Calculated properties

We ran r2SCAN+rVV10 on a surface Cl atom (bonded to Si; 3.3 Å above the adsorbate-free surface's top heavy atom) beside reacted ClF3 (split into Cl (on Si), 2 × F (on Si) and Cl2FSi (with Cl2Si from the slab, with no bond to the surface)) on Cl-terminated Si(111) (one Cl per top-layer Si atom) (coverage 0.87 × 10¹⁴ cm⁻²) (remark: other products may be lower) and found that its Cl–Si bond length is 2.01 Å.
We ran r2SCAN+rVV10 on a Cl atom (in Cl3Si; bonded to Si, and to Ti of the surface; one of 2 alike) of the adsorbed product of the step SiCl3* → SiCl2* + Cl* (earlier: Si2Cl6 dissociates at its bond to SiCl3; SiCl3 = trichlorosilyl) on pristine TiN (100) facet (coverage 0.86 × 10¹⁴ cm⁻²) (remark: the program warned about the relaxation's electronic state; the product may have lower forms) and found that its Cl–Si bond length is 2.19 Å, its bond length between adsorbate Cl and surface Ti is 2.70 Å and its height above the topmost non-hydrogen atom of the adsorbate-free surface is 2.6 Å.